DFT results

We ran LDA (VWN) on UFe2Si2 (I4/mmm) (+2.25% biaxial strain in the (001) plane) and found that its net magnetization is 0.00 μB/atom.

We ran DD-RSH-CAM on SrMnF6 (P312) (on the lattice of CaMnF6) and found that its net magnetization is 0.38 μB/atom.